We ran DFT-LDA on layered hexagonal (held flat) AlN with Ca on 25% of the cation sites and Ge on 25% of the cation sites (stress-free, one quasi-random Al24Ca12Ge12N48 cell) (remark: not checked against measurements) and found that its relative energy with respect to the wurtzite phase is 245.2 meV per formula unit.
We ran DFT-LDA on AlN in the flat-layer P6_3/mmc-type hexagonal structure (planarity imposed), with Be on 16.7% and Zr on 16.7% of cation sites (stress-free, one quasi-random Al32Be8Zr8N48 cell) (remark: not checked against measurements) and found that its relative energy with respect to the wurtzite phase is 135.8 meV per formula unit.
When rocksalt-structured ZnO with substitutional Si (4.17% of cation sites) and charge-compensating cation vacancies (4.17% of cation sites) (stress-free, one quasi-random Zn44Si2O48 cell) is calculated with DFT-LDA (remark: the same calculation in r2SCAN+rVV10 missed its lab check), the relative energy with respect to the wurtzite phase is 156.6 meV per formula unit.
We ran HSE06 on r2SCAN+rVV10 geometries on rocksalt-structured ZnO with substitutional Ti (4.17% of cation sites) and charge-compensating cation vacancies (4.17% of cation sites) (stress-free, one quasi-random Zn44Ti2O48 cell) (remark: the same calculation in r2SCAN+rVV10 missed its lab check) and found that its relative energy with respect to the wurtzite phase is 201.7 meV per formula unit.
We ran GGA-PBEsol on cubic zinc-blende GaN with 16.7% of the cations substituted by Mg and 16.7% by Ge (stress-free, one quasi-random Ga32Mg8Ge8N48 cell) (remark: not checked against measurements) and found that its relative energy with respect to the wurtzite phase is 0.3 meV per formula unit.
We ran DFT-LDA on rock salt AlN with Dy on 25% of the cation sites (stress-free, one quasi-random Al36Dy12N48 cell) (remark: the same calculation in r2SCAN+rVV10 missed its lab check) and found that its relative energy with respect to the wurtzite phase is 276.6 meV per formula unit.
When Al<sub>0.67</sub>Sc<sub>0.33</sub>N in the flat-layer P6_3/mmc-type hexagonal structure (planarity imposed), with Ca on 8.33% and Si on 8.33% of cation sites (stress-free, one quasi-random Al24Sc16Si4Ca4N48 cell) is calculated with r²SCAN (remark: not checked against measurements), the relative energy with respect to the wurtzite phase is 121.2 meV per formula unit.
We ran HSE06 on r2SCAN+rVV10 geometries on AlN in the flat-layer P6_3/mmc-type hexagonal structure (planarity imposed), with In on 4.17% and Y on 4.17% of cation sites (stress-free, one quasi-random Al44In2Y2N48 cell) (remark: not checked against measurements) and found that its relative energy with respect to the wurtzite phase is 236.6 meV per formula unit.
We ran DFT-LDA on zinc blende GaN with Be on 4.17% of the cation sites and Si on 4.17% of the cation sites (stress-free, one quasi-random Ga44Be2Si2N48 cell) (remark: not checked against measurements) and found that its relative energy with respect to the wurtzite phase is 14.5 meV per formula unit.
When cubic zinc-blende Al<sub>0.67</sub>Sc<sub>0.33</sub>N with 2.08% of the cations substituted by Zn and 2.08% by Ti (stress-free, one quasi-random Al30Sc16TiZnN48 cell) is calculated with DFT-LDA (remark: not checked against measurements), the relative energy with respect to the wurtzite phase is 108.9 meV per formula unit.
When zinc blende AlN with C on 2.08% of the anion sites and O on 2.08% of the anion sites (stress-free, Al48CN46O cell) is calculated with GGA-PBEsol (remark: not checked against measurements), the relative energy with respect to the wurtzite phase is 45.7 meV per formula unit.
We ran r²SCAN on zinc blende Zn<sub>0.67</sub>Mg<sub>0.33</sub>O:S with S on 4.17% of anion sites (stress-free, one quasi-random Zn32Mg16O46S2 cell) (remark: not checked against measurements) and found that its relative energy with respect to the wurtzite phase is 25.6 meV per formula unit.
When cubic zinc-blende AlN with 4.17% of the cations substituted by Li and 8.33% by Hf (stress-free, one quasi-random Al42Hf4Li2N48 cell) is calculated with HSE06 on r2SCAN+rVV10 geometries (remark: not checked against measurements), the relative energy with respect to the wurtzite phase is 94.6 meV per formula unit.
When Li/Al co-doped rocksalt ZnO with 25% Li and 25% Al on the cation sites (stress-free, one quasi-random Zn24Li12Al12O48 cell) is calculated with GGA-PBEsol (remark: the same calculation in r2SCAN+rVV10 missed its lab check), the relative energy with respect to the wurtzite phase is -1.3 meV per formula unit.
We ran HSE06 on r2SCAN+rVV10 geometries on zinc blende Al0.67Sc0.33N with Hf on 8.33% of the cation sites and C on 8.33% of the anion sites (stress-free, one quasi-random Al28Sc16Hf4C4N44 cell) (remark: not checked against measurements) and found that its relative energy with respect to the wurtzite phase is 152.1 meV per formula unit.
When cation-anion co-doped bulk AlN in the graphite-like hexagonal phase (sheets held planar, Si replacing 2.08% of cations and C replacing 2.08% of anions) (stress-free, one quasi-random Al47SiCN47 cell) is calculated with HSE06 on r2SCAN+rVV10 geometries (remark: not checked against measurements), the relative energy with respect to the wurtzite phase is 229.5 meV per formula unit.
We ran HSE06 on r2SCAN+rVV10 geometries on Ge-substituted ZnO in the zinc blende structure, 4.17% of cation sites, charge-balanced by empty cation sites (4.17% of cation sites) (stress-free, one quasi-random Zn44Ge2O48 cell) (remark: not checked against measurements) and found that its relative energy with respect to the wurtzite phase is 25.9 meV per formula unit.
When layered hexagonal (held flat) AlN with Mg on 25% of the cation sites and Zr on 25% of the cation sites, with the dopants filling adjacent basal planes in turn (stress-free, Al24Mg12Zr12N48 cell) is calculated with GGA-PBEsol (remark: not checked against measurements), the relative energy with respect to the wurtzite phase is -2.8 meV per formula unit.
We ran HSE06 on r2SCAN+rVV10 geometries on AlN in the flat-layer P6_3/mmc-type hexagonal structure (planarity imposed), with In on 16.7% and La on 16.7% of cation sites (stress-free, one quasi-random Al32In8La8N48 cell) (remark: not checked against measurements) and found that its relative energy with respect to the wurtzite phase is 323.5 meV per formula unit.
When cubic zinc-blende GaN with 8.33% of the cations substituted by Mg and 8.33% by Ge (stress-free, one quasi-random Ga40Mg4Ge4N48 cell) is calculated with HSE06 on r2SCAN+rVV10 geometries (remark: not checked against measurements), the relative energy with respect to the wurtzite phase is 3.9 meV per formula unit.
We ran DFT-LDA on AlN in the flat-layer P6_3/mmc-type hexagonal structure (planarity imposed), with Zn on 16.7% and Ge on 16.7% of cation sites (stress-free, one quasi-random Al32Zn8Ge8N48 cell) (remark: not checked against measurements) and found that its relative energy with respect to the wurtzite phase is 303.6 meV per formula unit.
We ran r2SCAN+rVV10 on cubic zinc-blende AlN with 8.33% of the cations substituted by Mg and 4.17% by V (stress-free, one quasi-random Al42Mg4V2N48 cell) (remark: not checked against measurements) and found that its relative energy with respect to the wurtzite phase is 91.2 meV per formula unit.